Formula; System; Method; Remark; Result
SiOCH, modeled as methylated amorphous SiO₂ with 2.8 Si-CH₃ and 1.4 OH per nm²; inhibitor layer of chlorotrimethylsilane (bound by SiMe3Cl + H* → SiC3H9* + HCl), slab cell with a surface area of 1.45 nm²; rev-vdW-DF2//r²SCAN+rVV10; "r2SCAN+rVV10 missed its lab check on layers' densities and losses; another form might fill its gaps; one patch of a glass that a learned potential made; the slab may have a lower form; this layer may not form"; θ_sat, until sites run out or further molecules gain over 0.5 eV less than the first 0.7 molecules per nm²
amorphous mixed oxide of indium, gallium and zinc in the atomic proportions 2:1:1; "O atom (bonded to 1 In, 1 Ga and 2 Zn; 2.70 Å from the defect) at interstitial H (charge -1; as a hydroxyl; nearest metals Ga at 2.3 Å, Ga at 2.4 Å, Zn at 2.6 Å, Zn at 2.6 Å and Zn at 2.6 Å)"; r2SCAN; "such values missed their lab check; a learned potential made the glass; it may ionize in a larger cell; metals trap two of the electrons, and in HSE06 such forms are almost never as stable as charge +1; the sign means little, as η is near 1"; "¹⁷O quadrupole coupling C_Q (eQV_zz/h) 3.81 MHz; electric field gradient asymmetry parameter 0.95"
75% Zr-substituted polar orthorhombic HfO₂ (Pca21) with layer-by-layer dopant filling of adjacent cation planes normal to b; no applied stress, Zr₂₄Hf₈O₆₄ model cell, single-domain crystal, axis convention: 1 the longest axis, 3 parallel to P on the fluorite-referenced branch; r2SCAN; not checked against measurements; "piezoelectric modulus d33 -1.9 pm/V; piezoelectric modulus d31 -3.7 pm/V; piezoelectric modulus d32 -2.6 pm/V; piezoelectric modulus d15 -3.4 pm/V; piezoelectric modulus d24 8.0 pm/V; effective piezoelectric coefficient d33,f of a clamped film along c -3.73 pm/V"
bare α-Al2O3(0001); ordered monolayer of the phosphonic acid C10H6F17O3P (R-PO(OH)2 → RPO3H* + H*, R = 1H,1H,2H,2H-perfluorodecyl, H* on a surface anion), 3.41 molecules per nm², 2 per cell; r²SCAN+rVV10 on rev-vdW-DF2 geometries; "this kind of calculation missed its lab check; such changes were mostly too negative; protons moved, so the layer isn't quite the equation's product; includes a rearrangement of the surface"; surface-dipole contribution to the work function change on coating (vacuum-level step, no band bending) 1.59 eV